Calculated properties

formula & symmetry & case & method & remark & result \\
\hline
FePd$_2$O$_6$ & - & two-dimensional crystal & PBEsol+SOC & - & electronic density of states near the Fermi level (within about 0.4 eV) 0.384 states/eV per atom; maximum local spin moment 1.803 Bohr magnetons; largest single-atom μ$_{orb}$ (magnitude) 0.086 Bohr magnetons \\
FeCo4Ga3 & P4/mmm & neutral Co-on-Ga antisite (8-fold site), 32-atom cell & r²SCAN & - & electronic density of states near the Fermi level (within about 0.4 eV) 0.454 states/eV per atom; spin polarization P close to the Fermi level -11.50 %; maximum local spin moment 3.043 Bohr magnetons \\
Nb$_2$CuC MAX phase & - & neutral Nb vacancy, 32-atom simulation cell & OFR2 & - & electronic density of states near the Fermi level (within about 0.4 eV) 0.653 states/eV per atom \\
FrGaP & Immm & Si substituting for P, 16.7% Si & r²SCAN+D4+SOC & - & electronic density of states near the Fermi level (within about 0.4 eV) 0.260 states/eV per atom \\
orthorhombic germanium(II) sulfide & Amm2 & Sn atom occupying a Ge lattice site (4-fold site), 1 out of 12 & DFT-LDA & - & electronic density of states near the Fermi level (within about 0.4 eV) 0.086 states/eV per atom \\
Heusler MnCo2Si & Fm-3m & Li substituting for Co, 1 in 16 & HSE & - & electronic density of states near the Fermi level (within about 0.4 eV) 0.198 states/eV per atom; spin polarization P close to the Fermi level 51.62 %; total spin moment m$_s$ of the cell 42.05 Bohr magnetons; maximum local spin moment 3.569 Bohr magnetons \\
SrLaRu2Si2 & P4mm & neutral La vacancy, 24-atom cell & WC & - & electronic density of states near the Fermi level (within about 0.4 eV) 0.552 states/eV per atom \\
tetragonal Mg$_3$Ag$_4$Al & I4/mmm & Ca atom occupying a Mg lattice site (14-fold site), 1 out of 15 & r²SCAN & - & electronic density of states near the Fermi level (within about 0.4 eV) 0.241 states/eV per atom \\
tetragonal Nb$_2$Ir$_9$Rh & P4/mmm & Au atom occupying an Ir lattice site (site 2 of 4), 11.1% Au doping & vdW-DF3-opt1 & - & electronic density of states near the Fermi level (within about 0.4 eV) 0.868 states/eV per atom \\
trigonal Nb$_2$Si$_3$C$_5$ & P3m1 & N atom occupying a C lattice site (site 3 of 5), 1 out of 20 & GGA-PBEsol & - & electronic density of states near the Fermi level (within about 0.4 eV) 0.342 states/eV per atom \\
orthorhombic W$_2$TiMoSi$_4$ & Pmm2 & Nb atom occupying a W lattice site (site 3 of 4), 1 out of 8 & MGGAC & - & electronic density of states near the Fermi level (within about 0.4 eV) 0.436 states/eV per atom \\
orthorhombic Y$_2$Pt$_{10}$AlGa$_3$ & Amm2 & - & r²SCAN & - & electronic density of states near the Fermi level (within about 0.4 eV) 0.237 states/eV per atom; ΔH$_{mix}$ relative to YPt$_5$Al$_2$ (I4/mmm) and YPt$_5$Ga$_2$ (I4/mmm) 0.596 meV atom⁻¹ \\
HfTiSi4 & F222 & neutral Ti-on-Hf antisite, 36-atom cell & r²SCAN & - & electronic density of states near the Fermi level (within about 0.4 eV) 0.334 states/eV per atom \\
tetragonal WMoNi$_2$ & P4/mmm & - & r²SCAN+rVV10 & - & electronic density of states near the Fermi level (within about 0.4 eV) 0.912 states/eV per atom \\
monoclinic HfZr$_5$TiN$_7$ & Cm & Cl atom occupying a N lattice site (site 2 of 7), 1 out of 21 & r²SCAN+SOC & - & electronic density of states near the Fermi level (within about 0.4 eV) 0.349 states/eV per atom \\
fluorite-type PtSn$_2$ & Fm$\bar{3}$m & Cd atom occupying a Pt lattice site, 1 out of 8 & vdW-DF2 & doubtful & electronic density of states near the Fermi level (within about 0.4 eV) 0.460 states/eV per atom \\
BaSrLaO3 & C2/c & - & r²SCAN+rVV10 & - & electronic density of states near the Fermi level (within about 0.4 eV) 0.264 states/eV per atom \\
tetragonal WPd$_{12}$In$_3$ & P4/mmm & neutral Pd vacancy (site 4 of 5), 32-atom simulation cell & rVV10 & - & electronic density of states near the Fermi level (within about 0.4 eV) 0.559 states/eV per atom \\
Co2HfSi2 & I4/mmm & Bi substituting for Hf, 1 in 5 & HSEsol & - & electronic density of states near the Fermi level (within about 0.4 eV) 0.302 states/eV per atom \\
trigonal Ca$_3$AuIn$_3$Ge$_2$ & P31m & - & r²SCAN & - & electronic density of states near the Fermi level (within about 0.4 eV) 0.191 states/eV per atom \\
Ba2Zn7Al & P-4m2 & - & optB88-vdW & - & electronic density of states near the Fermi level (within about 0.4 eV) 0.615 states/eV per atom \\
cubic SrAg$_5$ & F$\bar{4}$3m & Y atom occupying a Sr lattice site, 1 out of 4 & HSE & - & electronic density of states near the Fermi level (within about 0.4 eV) 0.351 states/eV per atom \\
monoclinic zirconium disilicide & C2/c & In atom occupying a Si lattice site (next to 4 Si and 4 Zr), 1 out of 20 & OFR2 & - & electronic density of states near the Fermi level (within about 0.4 eV) 0.226 states/eV per atom \\
Sr2Fe2OS2F2 & I4/mmm & neutral O vacancy, 36-atom cell & GGA-PBEsol & - & electronic density of states near the Fermi level (within about 0.4 eV) 0.404 states/eV per atom; spin polarization P close to the Fermi level -31.92 %; maximum local spin moment 3.053 Bohr magnetons \\
NaSrTa2O6 & Cmmm & neutral O vacancy (site 3 of 3), 30-atom cell & HSE & doubtful: a label or description may not fit the structure that was computed & electronic density of states near the Fermi level (within about 0.4 eV) 0.186 states/eV per atom \\
L12 VPt$_3$ & - & Ir atom occupying a Pt lattice site, 1 out of 24 & GGA-PBEsol & - & electronic density of states near the Fermi level (within about 0.4 eV) 1.020 states/eV per atom; spin polarization P close to the Fermi level 62.16 %; total spin moment m$_s$ of the cell 9.362 Bohr magnetons; maximum local spin moment 1.404 Bohr magnetons \\
SrMg2Y & P4/mmm & neutral Y-on-Sr antisite, 32-atom cell & r²SCAN & - & electronic density of states near the Fermi level (within about 0.4 eV) 0.899 states/eV per atom \\
tetragonal Ba$_2$GaBi$_5$ & I4mm & - & HSE & - & electronic density of states near the Fermi level (within about 0.4 eV) 0.448 states/eV per atom \\
monoclinic Cu$_2$HgSnSe$_3$Te & Cm & neutral Hg antisite on the Sn site, 32-atom simulation cell & optPBE-vdW & - & electronic density of states near the Fermi level (within about 0.4 eV) 0.361 states/eV per atom \\
Sn5Se7 & C2/m & Bi substituting for Sn (site 3 of 3), 10% Bi & HSE & - & electronic density of states near the Fermi level (within about 0.4 eV) 0.178 states/eV per atom \\
monoclinic SrBiAs & C2/c & Ba atom occupying a Sr lattice site, 1 out of 10 & GGA-PBEsol & doubtful & electronic density of states near the Fermi level (within about 0.4 eV) 0.343 states/eV per atom \\
Pd2AgZn & Fm-3m & - & r²SCAN & - & electronic density of states near the Fermi level (within about 0.4 eV) 0.220 states/eV per atom \\